Formula; Space group; Case; Functional; Remark; γ_surf [J m-2]
Sc2NiAs (010) surface; #38; t_film = 9.1 Å; LDA; doubtful: it includes the strain energy of another functional's geometry; 1.84
BaN3Cl (010) surface; #11; t_film = 4.4 Å; PET-MAD-S 1.6 (machine-learned potential); -; 0.31
SrBeAsH (11-20) surface; #156; t_film = 4.0 Å; PBEsol; -; 0.87
Ta4Mn (110) surface; #87; t_film = 15.3 Å; r²SCAN+rVV10; -; 3.17